First-principles data

Calculations on Mg substituting for Li in NaLiNb2O6 (space group R3) (1 in 4) with GGA-PBE (remark: doubtful: it includes the strain energy of another functional's geometry) yield an energy of substitution of -0.09 eV.

Calculations on ZrSn3S8 (space group P-3m1, no. 164) with PET-MAD-S 1.6+D3(BJ) (machine-learned potential) yield an elastic tensor component C44 of 10.55 GPa, a Γ-point frequency of the computational cell's topmost phonon branch of 355.1 cm⁻¹ and a VRH Poisson's ratio of 0.254.